Task: estimate the rev-vdW-DF2//r²SCAN+rVV10 result for the TiN(100) surface carrying 5.6 adsorbed sulfur atoms per nm², with no adsorbates beforehand (0.71 nm² surface cell) (remark: a rebuilt layer, which a real surface needn't reach).
Answer: work function 5.99 eV and change in work function from the unmodified surface 2.81 eV

Q: What does rev-vdW-DF2 give for an adlayer of Cp on Si/Ti-terminated C54-TiSi2(131) (axes a < b < c) (surface cell area 1.84 nm²) (remark: a forced packing, past saturation)?
A: The work function (5.4 per nm²) is 4.00 eV and the mean Bader charge per adsorbate (5.4 per nm²) is -0.70 e.

Task: estimate the rev-vdW-DF2 result for an adlayer of chd on Ir(100) (1.19 nm² cell, chd: 1,3-cyclohexadiene).
Answer: work function (0.8 per nm²) 4.95 eV, mean Bader charge per adsorbate (0.8 per nm²) -0.13 e, work function (1.7 per nm²) 4.41 eV, mean Bader charge per adsorbate (1.7 per nm²) -0.21 e, work function (2.5 per nm²) 4.20 eV and mean Bader charge per adsorbate (2.5 per nm²) -0.23 e

Q: What does rev-vdW-DF2//r²SCAN+rVV10 give for N adsorbed on clean W(110), coverage 7.1 nm⁻² (0.85 nm² surface cell) (remark: r2SCAN+rVV10 missed its lab check on level shifts)?
A: The work function is 5.48 eV and the change in work function from the unmodified surface is 0.48 eV.

Q: What does rev-vdW-DF2//r²SCAN+rVV10 give for F adsorbed on clean Pd(111), coverage 1.3 nm⁻² (0.79 nm² surface cell) (remark: its electronic state is in doubt; r2SCAN+rVV10 missed its lab check on level shifts; r2SCAN+rVV10's magnetism here may be an artefact)?
A: The work function is 5.79 eV and the change in work function from the unmodified surface is 0.29 eV.

Task: estimate the RPBE//r²SCAN+rVV10 result for initially bare Cu(100), after adsorbing 15.8 S per nm² (1.01 nm² cell) (remark: a rebuilt layer, which a real surface needn't reach; r2SCAN+rVV10 missed its lab check on level shifts).
Answer: work function 5.25 eV and change in work function from the unmodified surface 0.91 eV

Q: What does r2SCAN give for a free-standing 2.94 nm thick (0001) film of Ta2N (P-3m1) (18 atomic layers, both faces Ta-terminated and cut 1.26 Å above the next N layer) (remark: this method missed its lab check on elements' work functions)?
A: The work function is 4.93 eV.

Q: What does rev-vdW-DF2 give for an adsorbed layer of CH3 on Al-terminated NiAl(100) (surface cell area 1.0 nm²)?
A: The work function (11.0 per nm²) is 4.69 eV and the mean Bader charge per adsorbate (11.0 per nm²) is -0.70 e.

Q: What does r2SCAN give for a free-standing 0.62 nm diameter [100] nanowire of HfAl3 (I4/mmm) (D0₂₂ structure, 7 atoms per repeat, Al5Hf2) (remark: this method missed its lab check on elements' work functions; magnetic here, unlike the bulk, perhaps spuriously)?
A: The work function is 3.67 eV.

Q: What does rev-vdW-DF2 give for an adlayer of MeCp on Al-terminated D023-ZrAl3(110) (surface cell area 1.47 nm²)?
A: The work function (2.7 per nm²) is 3.78 eV, the mean Bader charge per adsorbate (2.7 per nm²) is -0.79 e, the work function (4.1 per nm²) is 3.99 eV, the mean Bader charge per adsorbate (4.1 per nm²) is -0.72 e, the work function (4.8 per nm²) is 3.95 eV and the mean Bader charge per adsorbate (4.8 per nm²) is -0.81 e.

Task: estimate the r²SCAN+rVV10 result for the ZrN(100) surface carrying 7.2 adsorbed bromine atoms per nm², with no adsorbates beforehand (0.84 nm² surface cell).
Answer: work function 5.47 eV and change in work function from the unmodified surface 3.19 eV

Task: estimate the RPBE on rescaled r²SCAN geometries result for a free-standing 0.8 nm thick (11-20) film of Al3Ni2 (P-3m1) (4-layer slab) (remark: this method missed its lab check on elements' work functions).
Answer: work function 4.54 eV

Task: estimate the rev-vdW-DF2 result for an adlayer of CH3O on Si/Ti-terminated Ti5Si3(0001) (1.44 nm² cell) (remark: the program warned about an electronic state).
Answer: work function (5.6 per nm²) 3.33 eV and mean Bader charge per adsorbate (5.6 per nm²) -0.60 e

Q: What does PBEsol on rescaled r²SCAN geometries give for a free-standing 1.26 nm thick (100) film of AlCu3 (Pmmn) (6-layer slab, cell setting with a shorter than b) (remark: this method missed its lab check on elements' work functions)?
A: The work function is 4.89 eV.

Q: What does RPBE on rescaled r²SCAN geometries give for a free-standing 0.75 nm thick (101) film of Al2Cu (I4/mcm) (atomic layers: 12, termination: Al on Cu (both surfaces), as-cut outer layer spacing: 0.34 Å, adsorbate: N (ordered, top surface), coverage: 4.3 atoms/nm²) (remark: this method missed its lab check on elements' work functions; partly reconstructed from the ideal cut)?
A: The work function (mean of the top and bottom faces) is 4.20 eV.

Q: What does r²SCAN+rVV10 give for initially bare Mo(211), after adsorbing 2.1 S per nm² (0.97 nm² cell) (remark: r2SCAN+rVV10's magnetism here may be an artefact; this method missed its lab check on level shifts)?
A: The work function is 4.32 eV and the change in work function from the unmodified surface is 0.12 eV.

Task: estimate the rev-vdW-DF2 result for an adlayer of cod on Al/Cu-terminated η2-CuAl(001) (axes b < c < a) (1.48 nm² cell, cod: 1,5-cyclooctadiene).
Answer: work function (0.7 per nm²) 4.24 eV, mean Bader charge per adsorbate (0.7 per nm²) -1.29 e, work function (1.4 per nm²) 4.37 eV, mean Bader charge per adsorbate (1.4 per nm²) -1.27 e, work function (2.0 per nm²) 4.46 eV and mean Bader charge per adsorbate (2.0 per nm²) -1.27 e

Task: estimate the r2SCAN result for a free-standing 1.3 nm thick (0001) film of TaN (P-6m2) (9 atomic layers, Ta-terminated on both sides, ordered F adlayer of 6.7 atoms/nm² on the top surface) (remark: this method missed its lab check on elements' work functions).
Answer: work function (mean of the top and bottom faces) 4.82 eV

Q: What does r2SCAN give for a free-standing 2.97 nm thick (112) film of TiAl3 (I4/mmm) (D022-type, 13 atomic planes) (remark: this method missed its lab check on elements' work functions; magnetic here, unlike the bulk, perhaps spuriously)?
A: The work function is 4.17 eV.

Q: What does RPBE on rescaled r²SCAN geometries give for a free-standing 1.01 nm diameter [110] nanowire of AlSc (Pm-3m) (wire stoichiometry Al10Sc10, 20 atoms in the 1D unit cell) (remark: this method missed its lab check on elements' work functions)?
A: The work function is 3.42 eV.

Task: estimate the r²SCAN+rVV10 result for O adsorbed on clean Nb(110), coverage 13.0 nm⁻² (0.92 nm² surface cell) (remark: this method missed its lab check on level shifts).
Answer: work function 4.72 eV and change in work function from the unmodified surface 0.03 eV

Q: What does r²SCAN+rVV10 give for S adsorbed on clean Ru(10-10), coverage 17.4 nm⁻² (0.92 nm² surface cell) (remark: a rebuilt layer, which a real surface needn't reach; r2SCAN+rVV10's magnetism here may be an artefact; this method missed its lab check on level shifts)?
A: The work function is 5.30 eV and the change in work function from the unmodified surface is 0.44 eV.

Task: estimate the r2SCAN result for a free-standing 0.57 nm diameter [100] nanowire of W2N (I41/amd) (wire stoichiometry W6N3, 9 atoms in the 1D unit cell) (remark: this method missed its lab check on elements' work functions; partly reconstructed from the ideal cut; magnetic here, unlike the bulk, perhaps spuriously; counted from a Fermi level inside its gap).
Answer: work function 4.06 eV

Q: What does rev-vdW-DF2//r²SCAN+rVV10 give for initially bare Rh(111), after adsorbing 12.1 Cl per nm² (0.75 nm² cell) (remark: a rebuilt layer, which a real surface needn't reach; r2SCAN+rVV10 missed its lab check on level shifts; r2SCAN+rVV10's magnetism here may be an artefact)?
A: The work function is 6.96 eV and the change in work function from the unmodified surface is 1.51 eV.

Task: estimate the rev-vdW-DF2//r²SCAN+rVV10 result for H adsorbed on clean Ag(111), coverage 10.4 nm⁻² (0.86 nm² surface cell) (remark: r2SCAN+rVV10 missed its lab check on level shifts).
Answer: work function 5.01 eV and change in work function from the unmodified surface 0.27 eV

Q: What does r2SCAN give for a free-standing 0.69 nm thick (100) film of ScAl2 (Fd-3m) (7 atomic planes thick, aluminum outermost on each side) (remark: this method missed its lab check on elements' work functions; the relaxation wasn't fully converged; magnetic here, unlike the bulk, perhaps spuriously)?
A: The work function is 4.35 eV.

Q: What does r2SCAN give for a free-standing 0.64 nm diameter [100] nanowire of PdSi (Pnma) (12 atoms per repeat, as Pd6Si6) (remark: this method missed its lab check on elements' work functions; counted from a Fermi level inside its gap)?
A: The work function is 4.80 eV.

Task: estimate the r2SCAN result for a free-standing 0.79 nm diameter [110] nanowire of TaC (Fm-3m) (14 atoms per repeat, as Ta7C7) (remark: this method missed its lab check on elements' work functions; magnetic here, unlike the bulk, perhaps spuriously).
Answer: work function 4.40 eV

Q: What does PBEsol on rescaled r²SCAN geometries give for a free-standing 0.43 nm thick (11-20) film of IrAl3 (P63/mmc) (2-layer slab) (remark: this method missed its lab check on elements' work functions)?
A: The work function is 4.62 eV.

Task: estimate the rev-vdW-DF2//r²SCAN+rVV10 result for H adsorbed on clean Co(0001), coverage 6.3 nm⁻² (0.63 nm² surface cell) (remark: r2SCAN+rVV10 missed its lab check on level shifts).
Answer: work function 5.21 eV and change in work function from the unmodified surface -0.03 eV

Task: estimate the RPBE on rescaled r²SCAN geometries result for a free-standing 0.18 nm thick (100) film of Mo3Si (Pm-3n) (1 atomic layer, both faces Mo/Si-terminated) (remark: this method missed its lab check on elements' work functions; partly reconstructed from the ideal cut).
Answer: work function 3.91 eV

Task: estimate the PBEsol on rescaled r²SCAN geometries result for a free-standing 2.94 nm thick (110) film of MoSi2 (I4/mmm) (13 atomic planes, ordered array of 5.6 N adatoms per nm² on the upper surface) (remark: this method missed its lab check on elements' work functions).
Answer: work function (mean of the top and bottom faces) 4.60 eV